Simulation summary

crystal	space group	case	functional	remark	eQV_zz/h at the ¹⁷O nucleus [MHz]	Voronoi atomic spin population ρ [electrons]
monoclinic HfO2	P21/c	Mg on Hf's site next to Zr on Hf's site, charge -1, spin 1/2, about C1 symmetry, nucleus: O with 1 Zr at 1.97 Å, 1 Mg at 2.02 Å and 1 Hf at 2.07 Å, 2.77 Å from the atom with the most spin	r2SCAN on HSE06 geometries	this charge is never the stable one	0.99	0.034
theta-Al2O3	C2/m	interstitial H next to interstitial H, charge -1, spin 1/2, about C1 symmetry, nucleus: O with 3 Al at 1.77 to 1.88 Å, 2.26 Å from the atom with the most spin	r2SCAN on HSE06 geometries	this charge is never the stable one	2.78	0.038
baddeleyite (zirconium oxide)	-	Al_Zr–Hf_Zr center, charge 0, spin 1/2, about C1 symmetry, nucleus: O with 1 Al at 2.11 Å and 2 Zr at 2.32 to 2.33 Å, with the most spin	r2SCAN on HSE06 geometries	a lower, rearranged state exists	-13.3	0.814